First-principles data

We ran PBEsol on LaAu intermetallic (Cmcm, no. 63) (r²SCAN geometry, a < c < b setting) and found that its average carrier speed at the Fermi level is 5.28 ×10⁵ m/s.

When MgO with a hydroxylated (111) face carrying bridging OH at an areal density of 13.1 nm⁻² is calculated with HSE06 ΔSCF on r2SCAN+rVV10 geometries, the binding energy Eb of the 1s level of interior oxygen approximately 3 Å deep (with respect to the vacuum level, aligned to one measured peak) is 532.09 eV.

We ran ωB97M-V//ωB97X-D3(BJ) on the gas-phase dissociative ionization e⁻ + HfCl3(NEtMe) → HfCl2(NEtMe)⁺ (rearranged) + Cl + 2 e⁻ (remark: not checked against measurements) and found that its 0 K thermochemical limit for the reaction is 11.76 eV.

We ran PBEsol on HSE06 geometries on a H interstitial neighboring an O interstitial (H_i–O_i) in 4H-SiC (4H polytype, charge 0, spin 1/2, about C1 symmetry, nucleus: Si with 4 C at 1.87 to 1.90 Å, 2.75 Å from the atom with the most spin) (remark: this charge is never the stable one) and found that its Voronoi atomic spin population ρ is 0.051 electrons.

We ran PBEsol on HSE06 geometries on Ge on Al's site next to a vacancy of O in α-Al2O3 (R-3c) (charge -2, spin 1/2, about C1 symmetry, nucleus: Ge with 2 O at 2.13 to 2.41 Å and 2 Al at 2.34 to 2.36 Å, part of the defect and with the most spin) (remark: the sign means little, as η is near 1) and found that its e²qQ/h of ⁷³Ge is 198 MHz.

When the fragmentation of gaseous Fe(CO)(NO)2 into Fe(CO)(NO) and NO⁻ upon electron capture is calculated with r2SCAN-D4//ωB97X-D3(BJ) (remark: not checked against measurements), the 0 K thermochemical limit for the reaction is 2.26 eV.

When a C atom (bonded to 2 H and 2 C) of intact adsorbed CpH on bare NiAl(110) (coverage 1.08 per nm²) is calculated with PBEsol ΔSCF on r2SCAN+rVV10 geometries (remark: its lab check passed, but had no case like this), the C 1s XPS peak position on a Fermi-referenced binding-energy scale calibrated with one measured line is 284.93 eV.

We ran r2SCAN on a Ga atom (bonded to 4 O; 3.64 Å from the defect) at interstitial H (charge +1; as a hydroxyl; nearest metals Ga at 2.3 Å, Zn at 2.7 Å, In at 2.7 Å, Ga at 2.9 Å and In at 2.9 Å) in amorphous In-Ga-Zn-O (In:Ga:Zn = 1:3:2) (remark: such values missed their lab check; a learned potential made the glass) and found that its gallium-71 quadrupolar coupling C_Q is -13.5 MHz and its quadrupolar asymmetry is 0.29.

We ran r2SCAN+rVV10//rev-vdW-DF2 on solid Mo(C11H19N2)O2Cl (C11H19N2 has SMILES CC(C)(C)c1cc(C(C)(C)C)[n-]n1) (molecular crystal, space group Cc, 4 formula units per primitive cell) (remark: the same calculation in rev-vdW-DF2 missed its lab check on differences between like compounds) and found that its vibrationless sublimation energy Δ_subE at 0 K is 120.2 kJ/mol and its ΔH_subl at 298 K (est., static energy less 2RT) is 115.2 kJ/mol.

When a Ga atom (neighbours O at 1.84, 1.86, 1.88 and 1.91 Å; nearest metal Ga at 3.17 Å; 4.32 Å from the defect) at an O vacancy (charge +1; the missing O was bonded to 2 In and 1 Ga; nearest metals In at 1.9 Å, In at 2.0 Å, Ga at 2.3 Å, Ga at 3.6 Å and Ga at 3.6 Å) in amorphous In-Ga oxide (In:Ga = 1:1) is calculated with LAK on r2SCAN geometries (remark: a learned potential made the glass; this form is never the stable one in HSE06), the s-channel spin population in the atom's projector augmented-wave sphere is 0.005 electrons, the p contribution to the atom's net spin in its projector augmented-wave (PAW) sphere is 0.005 electrons and the l = 2 spin population in the atom's PAW augmentation sphere is 0.001 electrons.

We ran r2SCAN+rVV10 on a free-standing (101) film of 8 cation layers cut from polar orthorhombic (Pca21) ZrO2 (polar axis c, with 1 NH3 taken up on each face per 37 Å² cell) (remark: not checked against measurements; it may have no barrier to the lower form; only metastable) and found that its average bond length of NH2 coordinated to 2 cations on the positively polarized surface is 2.33 Å, its average net Bader charge of 2-fold cation-coordinated NH2 at the positive polar surface is -0.62 e, its average bond length of 3-fold coordinated O at the positive polar surface is 2.13 Å, its ⟨q_Bader⟩ of O_3c at the positive polar surface is -1.31 e, its mean metal–OH distance for OH bonded to 1 metal atom at the positive polar face is 1.99 Å and its mean Bader charge of OH ligands bound to 1 cation on the face at the positive end of the polarization is -0.68 e.

When an F atom (bonded to Ti; F-Ti 1.76 Å) of intact adsorbed TiF4 on clean CoSi2(111) surface with Si–Co–Si trilayer termination (adsorbate coverage of 0.91 per nm²) is calculated with PBEsol ΔSCF on r2SCAN+rVV10 geometries (remark: not checked against measurements), the chemical shift of the fluorine 1s binding energy relative to fluorine bonded to titanium in TiF4 vapour, corrected by adding the work function of the adsorbate-free surface is -3.06 eV.

When Ru(acac) adsorbed on Ru(10-11) (acac: acetylacetonate) is calculated with rev-vdW-DF2 (remark: this method missed its lab check; close to its periodic image, so may depend on the cell's size), the formation energy (reference phases: Ru(s), CH4(g), H2O(g), H2(g)) is 4.08 eV.

We ran rev-vdW-DF2 on solid W(C5Me5)(CH2SiMe3)O2 (CH2SiMe3 has SMILES C[Si](C)(C)[CH2-]) (crystal of discrete molecules packed in Pnma, primitive cell of 4 f.u.) and found that its average W-O bond distance is 1.755 Å, its average W-C bond distance is 2.389 Å, its closest approach of hydrogen atoms in different molecules is 2.07 Å, its minimum intermolecular C–H distance is 2.64 Å, its minimum intermolecular O–H distance is 2.53 Å and its minimum intermolecular W–C distance is 4.00 Å.

We ran r2SCAN+rVV10 on a freestanding (110)-oriented cubic Fm-3m HfO2 thin film with a thickness of 8 cation layers (surface loading of 2 H2O for every 36 Å² of each face) (remark: not checked against measurements; the film left that phase as it relaxed, and what it became depends on the search) and found that its average bond length of surface H2O bonded to 1 metal atom is 2.22 Å and its average net charge from Bader analysis of surface H2O coordinated to 1 metal center is 0.03 e.

When the dipolar dissociation (DD) channel e⁻ + AlClBr2 → Cl⁻ + [AlBr2]⁺ + e⁻ (gas phase) is calculated with B2GP-PLYP-D3(BJ)//ωB97X-D3(BJ) (remark: not checked against measurements), the 0 K thermochemical limit for the reaction is 8.83 eV.